Simulation summary

| Compound | Space group | Case | Functional | Result |
|---|---|---|---|---|
| ZnAl2O4 spinel | - | Pb incorporated on the Zn sublattice (Pb_Zn), 1 out of 4 | HSE06 hybrid DFT | cell parameter a 8.246 Å; doped-site bond distance d_avg, averaged over the 4 nearest neighbours 2.195 Å; relative change in volume per atom 6.269 % |
| Ru2PtGa3 | P4/mmm, No. 123 | Co incorporated on the Ru sublattice (Co_Ru), 1 out of 8 | r2SCAN meta-GGA | cell parameter a 3.036 Å; length of lattice vector c 8.922 Å; doped-site bond distance d_avg, averaged over the 8 nearest neighbours 2.566 Å; relative change in volume per atom -0.966 % |